10-micron-thick 4H-BN at a doping level of 5e16/cm³ by VASP (mBJ) → VBR 2830 V, maximum field strength at breakdown 8.67 MV/cm, electron drift velocity at the onset of breakdown 0.890 10⁷ cm/s